Simulation summary

formula  space group  case  theory  result
monoclinic K2CdSnS4  #5  (100) face, 10.6 Å film  HSE06  ⟨d_NN⟩ 2.605 Å; film thickness t from the outermost nuclear positions 9.701 Å; shortest nearest-neighbor distance 2.318 Å
hexagonal Sr5Mg  #189  (10-10) face, 6.1 Å film  r2SCAN  ⟨d_NN⟩ 3.927 Å; film thickness t from the outermost nuclear positions 4.212 Å; shortest nearest-neighbor distance 3.861 Å
monoclinic ZrS2I2  #12  two-dimensional crystal, 2 layers  HSE06+D3  ⟨d_NN⟩ 2.509 Å; vertical distance between the top and bottom atoms 11.19 Å; average interlayer spacing 7.237 Å
Zr2TiAl  Fm-3m  (110) surface, 4.8 Å film  r2SCAN  ⟨d_NN⟩ 2.797 Å; film thickness t from the outermost nuclear positions 2.779 Å; shortest nearest-neighbor distance 2.768 Å
monoclinic Sc4GeTe4  #12  (110) face, 3.8 Å film  r2SCAN  ⟨d_NN⟩ 2.723 Å; film thickness t from the outermost nuclear positions 3.708 Å; shortest nearest-neighbor distance 2.601 Å
tetragonal U2Ir2Sn  #127  (100) face, 3.8 Å film  PBEsol  ⟨d_NN⟩ 2.645 Å; film thickness t from the outermost nuclear positions 2.051 Å; shortest nearest-neighbor distance 2.611 Å
orthorhombic Zr4N  #64  (110) face, 11.1 Å film  r2SCAN  ⟨d_NN⟩ 2.207 Å; film thickness t from the outermost nuclear positions 9.769 Å; shortest nearest-neighbor distance 2.069 Å
trigonal SnHgS2  #164  (11-20) face, 5.4 Å film  r2SCAN  ⟨d_NN⟩ 2.641 Å; film thickness t from the outermost nuclear positions 4.005 Å; shortest nearest-neighbor distance 2.342 Å
orthorhombic TiFeSi  #62  (010) face, 5.8 Å film  PBEsol  ⟨d_NN⟩ 2.291 Å; film thickness t from the outermost nuclear positions 4.159 Å; shortest nearest-neighbor distance 2.231 Å
tetragonal MoSn5  #140  (100) face, 10.7 Å film  r2SCAN  ⟨d_NN⟩ 2.848 Å; film thickness t from the outermost nuclear positions 9.489 Å; shortest nearest-neighbor distance 2.763 Å
WAl  P4/nmm  (110) surface, 11.5 Å film  r2SCAN  ⟨d_NN⟩ 2.640 Å; film thickness t from the outermost nuclear positions 9.383 Å; shortest nearest-neighbor distance 2.555 Å
orthorhombic BaZn2Al5  #71  (100) face, 4.2 Å film  r2SCAN  ⟨d_NN⟩ 2.697 Å; film thickness t from the outermost nuclear positions 2.835 Å; shortest nearest-neighbor distance 2.573 Å
monoclinic Ta2W2S7Se  #8  two-dimensional crystal, 1 layer  r2SCAN+D3(BJ)  ⟨d_NN⟩ 2.435 Å; vertical distance between the top and bottom atoms 3.353 Å; length of lattice vector a 3.264 Å; b 11.31 Å
Pb5SSe2Te2  C2/m  (010) surface, 8.8 Å film  r2SCAN  ⟨d_NN⟩ 2.885 Å; film thickness t from the outermost nuclear positions 7.222 Å; shortest nearest-neighbor distance 2.745 Å
tetragonal Rh4PdAl5  #123  (110) face, 4.2 Å film  r2SCAN  ⟨d_NN⟩ 2.537 Å; film thickness t from the outermost nuclear positions 2.076 Å; shortest nearest-neighbor distance 2.517 Å
orthorhombic Pb2SnSSe2  #44  (010) face, 12.0 Å film  HSE06  ⟨d_NN⟩ 2.747 Å; film thickness t from the outermost nuclear positions 9.335 Å; shortest nearest-neighbor distance 2.703 Å
Sc2PdAg  P4/mmm  (110) surface, 7.0 Å film  r2SCAN  ⟨d_NN⟩ 2.785 Å; film thickness t from the outermost nuclear positions 4.715 Å; shortest nearest-neighbor distance 2.653 Å
Nb2RuTe4  -  thin film exposing the (110) face, about 11 Å thick (on the ordered crystal's own axes), with S for the outermost Te  PBEsol  ⟨d_NN⟩ 2.548 Å; vertical distance between the top and bottom atoms 9.398 Å; distance from a substituted site to the nearest host atom in the film 2.342 Å
orthorhombic ordered CdSe0.2Te0.8  #44  (100) face, 9.1 Å film  HSE06  ⟨d_NN⟩ 2.723 Å; film thickness t from the outermost nuclear positions 7.436 Å; shortest nearest-neighbor distance 2.599 Å
monoclinic Ba8Au2P  #12  (100) face, 13.2 Å film  r2SCAN  ⟨d_NN⟩ 3.186 Å; film thickness t from the outermost nuclear positions 10.95 Å; shortest nearest-neighbor distance 3.026 Å
monoclinic Mn3Fe4  #12  (100) face, 8.0 Å film  PBEsol  ⟨d_NN⟩ 2.362 Å; film thickness t from the outermost nuclear positions 6.731 Å; shortest nearest-neighbor distance 2.338 Å
tetragonal Ti4RuAg  #123  (110) face, 6.4 Å film  r2SCAN  ⟨d_NN⟩ 2.660 Å; film thickness t from the outermost nuclear positions 4.269 Å; shortest nearest-neighbor distance 2.562 Å
CoSnF6  R-3  (10-10) surface, 7.6 Å film  PBEsol  ⟨d_NN⟩ 1.936 Å; film thickness t from the outermost nuclear positions 8.697 Å; shortest nearest-neighbor distance 1.736 Å
tetragonal plutonium oxide chloride (PuOCl)  #129  (100) face, 7.9 Å film  PBEsol  ⟨d_NN⟩ 2.435 Å; film thickness t from the outermost nuclear positions 5.990 Å; shortest nearest-neighbor distance 2.161 Å
trigonal silver indium ditelluride (AgInTe2)  #156  (11-20) face, 4.6 Å film  PBEsol  ⟨d_NN⟩ 2.687 Å; film thickness t from the outermost nuclear positions 3.198 Å; shortest nearest-neighbor distance 2.665 Å
CsErS2  R-3m  (11-20) surface, 4.0 Å film  PBEsol  ⟨d_NN⟩ 2.798 Å; film thickness t from the outermost nuclear positions 2.784 Å; shortest nearest-neighbor distance 2.566 Å
rhombohedral Ba2PtCu  #160  (11-20) face, 6.7 Å film  r2SCAN  ⟨d_NN⟩ 2.833 Å; film thickness t from the outermost nuclear positions 4.501 Å; shortest nearest-neighbor distance 2.455 Å
tetragonal WPt2Ni  #139  (100) face, 7.6 Å film  r2SCAN  ⟨d_NN⟩ 2.565 Å; film thickness t from the outermost nuclear positions 5.744 Å; shortest nearest-neighbor distance 2.461 Å
tetragonal AlB2N2P  #119  (100) face, 8.9 Å film  r2SCAN  ⟨d_NN⟩ 1.695 Å; film thickness t from the outermost nuclear positions 7.788 Å; shortest nearest-neighbor distance 1.484 Å
Zr2ZnN  R-3m  (11-20) surface, 4.9 Å film  r2SCAN  ⟨d_NN⟩ 2.315 Å; film thickness t from the outermost nuclear positions 3.504 Å; shortest nearest-neighbor distance 2.084 Å
tetragonal ScMn2Al5  #139  (100) face, 7.8 Å film  r2SCAN  ⟨d_NN⟩ 2.671 Å; film thickness t from the outermost nuclear positions 6.372 Å; shortest nearest-neighbor distance 2.580 Å
monoclinic Ge3Se2Te  #11  (010) face, 8.1 Å film  PBEsol  ⟨d_NN⟩ 2.602 Å; film thickness t from the outermost nuclear positions 6.220 Å; shortest nearest-neighbor distance 2.522 Å